When substitutional P on Co sites at the Σ11 (113)[1-10] STGB in fluorite CoSi2 (1.07 solute atoms per nm²) is calculated with DFT (r2SCAN), the d_min(P-Si) is 2.21 angstrom, the d_min(P-Co) is 2.24 angstrom and the dilation normal to the GB plane relative to the clean GB is 0.08 angstrom. We ran PBEsol on HSE06 geometries on a Ti(Ga)-Va(Ga) pair in monoclinic Ga2O3 (charge 0, spin 1, on the Ga site with 4 O at a mean 1.84 Å and the Ga site with 4 O at a mean 1.84 Å, about C2h symmetry, nucleus: Ga with 4 O at 1.83 to 1.86 Å, 4.28 Å from the atom with the most spin, mean of 2 alike) (remark: the isotropic part lacks core polarization) and found that its Fermi contact term for ⁶⁹Ga is -3.66 MHz and its anisotropic part (A∥ − a_iso)/2 of the ⁶⁹Ga hyperfine interaction is 0.17 MHz.